Simulation summary

The (110) face of Mo (molybdenum) (8.9 Å film) was studied in r2SCAN (remark: doubtful: it includes the strain energy of another functional's geometry), where its surface formation energy equals 3.06 J m-2. Measurements on Mo (Im-3m) find a mean surface energy of 1.96 J/m² (at melting point). The (100) face of LaSbTe (P4/nmm, No. 129) (6.5 Å film) was studied in PBEsol, where its surface formation energy equals 1.00 J m-2. The (110) face of CoNiAl2 (P4/mmm, No. 123) (4.0 Å film) was studied in MEAM (force field), where its surface formation energy equals 1.34 J m-2. Within PBE, the (110) surface of MgGeP2 (I-42d) (6.2 Å film) is found to have a surface formation energy of 0.71 J m-2. Within r²SCAN+D3(BJ), the (100) surface of NaScZn4N4 (P2/m) (11.5 Å film) is found to have a surface formation energy of 1.07 J m-2. Within MACE-MPA-0 (machine-learned potential), the (11-20) surface of CuZnO2 (P3m1) (9.6 Å film) is found to have a surface formation energy of 0.70 J m-2. Within RPBE, the (100) face of In3Ga2P3As2 (Imm2, No. 44) (4.1 Å film) (remark: doubtful: it includes the strain energy of another functional's geometry) is found to have a surface formation energy of 0.36 J m-2. Within PET-OMat-S (machine-learned potential), the (101) surface of CuAl2-type Ta2Ni (I4/mcm) (3.8 Å film) is found to have a surface formation energy of 2.67 J m-2. The (001) face of rock-salt niobium(IV) carbide (Fm-3m, No. 225) (11.2 Å film) was studied in WC (remark: doubtful: it includes the strain energy of another functional's geometry), where its surface formation energy equals 1.72 J m-2. In experiments on NbC (Fm-3m), the mean surface energy is 2.35 J/m². The (11-20) face of Ti2OS2 (P-6m2, No. 187) (6.7 Å film) was studied in SevenNet-l3i5 (machine-learned potential), where its surface formation energy equals 1.09 J m-2. Within PET-MAD-S 1.6 (machine-learned potential), the (001) face of YGaO3 (C2/m, No. 12) (18.1 Å film) is found to have a surface formation energy of 1.69 J m-2. Within PBEsol, the (10-10) face of NiAs-type nickel monotelluride (13.8 Å film) is found to have a surface formation energy of 0.64 J m-2. The (100) face of RuIr (C2/m, No. 12) (17.5 Å film) was studied in PET-MAD-S 1.6 (machine-learned potential), where its surface formation energy equals 2.48 J m-2. Within r2SCAN, the (100) face of NbAsP (C2/m, No. 12) (16.1 Å film) (remark: doubtful: it includes the strain energy of another functional's geometry) is found to have a surface formation energy of 1.61 J m-2. The (100) face of IrO2 (iridium dioxide) (P4_2/mnm, No. 136) (9.1 Å film) was studied in PBE, where its surface formation energy equals 1.94 J m-2. The (10-10) face of NiAl (nickel monoaluminide) (R-3m, No. 166) (5.5 Å film) was studied in PBE (remark: doubtful: it includes the strain energy of another functional's geometry), where its surface formation energy equals 1.82 J m-2. The (11-20) face of MgCdSe2 (P3m1, No. 156) (4.3 Å film) was studied in MACE-MPA-0 (machine-learned potential), where its surface formation energy equals 0.29 J m-2. Within RPBE, the (100) surface of TaNbAsP (Imm2) (5.1 Å film) (remark: doubtful: it includes the strain energy of another functional's geometry) is found to have a surface formation energy of 2.25 J m-2. Within PBE, the (001) face of FeSi-type PtAl (4.9 Å film) is found to have a surface formation energy of 1.36 J m-2. Within PBE, the (11-20) face of TlBi2 (P6/mmm, No. 191) (11.5 Å film) is found to have a surface formation energy of 0.18 J m-2. The (100) face of In5PAs4 (I-4, No. 82) (4.8 Å film) was studied in PBEsol, where its surface formation energy equals 0.87 J m-2. The (110) face of WNi (P4/mmm, No. 123) (9.4 Å film) was studied in PET-OMat-S (machine-learned potential), where its surface formation energy equals 2.74 J m-2. Within PBEsol, the (100) face of Lu2Pd2Pb (P4/mbm, No. 127) (11.5 Å film) is found to have a surface formation energy of 1.32 J m-2. The (111) face of NiAg3 (Pm-3m, No. 221) (4.5 Å film) was studied in PET-OMAD-S (machine-learned potential), where its surface formation energy equals 1.16 J m-2.